The reaction [C4H12NSi]* + Ru(C6H6)(chd) → [C4H12NSi]Ru(C6H6)* + chd (Ru(C6H6)(chd) = (benzene)(1,3-cyclohexadiene)ruthenium) at a full inhibitor layer of bis(dimethylamino)dimethylsilane (bound by SiMe2(NMe2)2 + H* → SiC4H12N* + C2H7N; 2.1 per nm²), less one molecule per cell, on amorphous SiO2 with 4.1 OH/nm² (1.45 nm² cell) was studied in HSE06-D3(BJ)//r2SCAN+rVV10 (remark: not checked against measurements; a spectator ligand has slipped on or left its metal; an unconfirmed saddle; one patch of a glass that a learned potential made; the reference layer relaxed to a lower form; the slab has a lower form), where its saddle-point energy relative to the isolated reactants equals 1.99 eV and its ΔE‡ (from the adsorbed state) equals 2.89 eV.